Formula  Case  Functional  Remark  5-cell median of the bottleneck energy on the easiest permeation path through the glass, relative to the permeant in vacuum [eV]  ZPVE-corrected permeation energy barrier (top of the easiest percolation path through the glass, free gas taken as zero, median over 5 cells) [eV]  Median diffusion activation energy E_D (5 cells, maximum along the most favourable pathway through the glass, measured from the most stable site) [eV]  Migration energy E_m including zero-point energy (highest point of the easiest path across the glass, relative to the most stable site, 5-cell median) [eV]
glassy Al2O3  one Kr atom  r2SCAN+rVV10  not checked against measurements; a learned potential made the glass; in some cells the gas only turns or shifts at the saddle, or one of the path's saddles is unconfirmed, so the barrier may be too low, or a lower path may be missing, or the top is approximate, as no saddle converged  6.41  6.44  4.66  4.66